{"formula": "MgV3O4", "sg": "Pm-3m", "xc": "r²SCAN+U", "maximum local magnetic moment [μB]": 2.20, "magnetization [T]": 0.00, "energy advantage of parallel spin alignment over the best alternative arrangement [meV per magnetic atom]": -266}
{"formula": "Ac2SiO5", "sg": "P21/c", "xc": "r2SCAN", "negative of the reaction energy with ice [eV per molecule]": 0.35, "first-step mass uptake from ice [%]": 4.8}
{"formula": "Ag2BiGeO5", "sg": "P21/c", "xc": "r²SCAN+rVV10", "calculated density [g cm⁻³]": 7.03, "E_hull (compound itself excluded from the hull) [meV/atom]": 126, "E_coh [eV atom⁻¹]": 3.99}
{"formula": "Zr3SiC2", "sg": "P63/mmc", "xc": "r2SCAN", "average volume per atom [Å³/atom]": 15.2}
{"formula": "Mn2Te3", "sg": "P-31c", "xc": "r2SCAN", "calculated density [g cm⁻³]": 6.13, "E_hull (compound itself excluded from the hull) [meV/atom]": 29, "E_coh [eV atom⁻¹]": 3.11, "total DOS at the Fermi energy [per eV per atom]": 0.34}
{"formula": "Co2Ru5", "sg": "C2/m", "xc": "r2SCAN", "calculated density [g cm⁻³]": 11.57, "E_hull (compound itself excluded from the hull) [meV/atom]": 24, "E_coh [eV atom⁻¹]": 5.82, "total DOS at the Fermi energy [per eV per atom]": 0.81}
{"formula": "La2GeTe4", "sg": "Cc", "xc": "r²SCAN+rVV10", "net spin moment [μB per atom]": 0.00}
{"formula": "AsF5", "sg": "P63/mmc", "xc": "r2SCAN", "calculated density [g cm⁻³]": 3.19, "E_hull (compound itself excluded from the hull) [meV/atom]": -335, "E_coh [eV atom⁻¹]": 3.43}
{"formula": "SrGaS3", "sg": "Pbca", "xc": "r2SCAN", "average volume per atom [Å³/atom]": 23.5}
{"formula": "MgMo3O6", "sg": "Pc", "xc": "r²SCAN+U", "energy of the lowest non-altermagnetic order relative to the lowest altermagnetic order [meV per magnetic atom]": -7.9}
{"formula": "Th2SbON", "sg": "I-4m2", "case": "(001) slab", "xc": "r²SCAN+rVV10", "surface energy γ [J/m²]": 1.36}
{"formula": "Mn3FeSi4", "sg": "R3", "case": "double counting: fixed, bands: r2scan, kelvin: 600", "xc": "r²SCAN+DMFT at 600 K with a fixed double counting", "magnetic-ion contribution to the states at the poorer edge of the DMFT gap (0 if there is no gap or a wide band sets it) [%]": 0.00}